DFT results

We ran DFT (r2SCAN) on Pt8Ge2B (C2/m) and found that its optical reflectivity R at 450 nm is 51 %, its optical reflectivity R at 550 nm is 53 %, its optical reflectivity R at 633 nm is 58 % and its optical reflectivity R at 650 nm is 58 %.

We ran DFT (r2SCAN) on Rh2P (Fm-3m) and found that its optical reflectivity R at 450 nm is 59 %, its optical reflectivity R at 550 nm is 49 %, its optical reflectivity R at 633 nm is 49 % and its optical reflectivity R at 650 nm is 49 %.

We ran DFT (r2SCAN) on Ti7GaN2 (Fm-3m) and found that its optical reflectivity R at 450 nm is 51 %, its optical reflectivity R at 550 nm is 52 %, its optical reflectivity R at 633 nm is 50 % and its optical reflectivity R at 650 nm is 52 %.

We ran DFT (r2SCAN) on Mg$_{5}$IrAg$_{4}$ (P4/mmm) and found that its optical reflectivity R at 450 nm is 70 %, its optical reflectivity R at 550 nm is 70 %, its optical reflectivity R at 633 nm is 69 % and its optical reflectivity R at 650 nm is 70 %.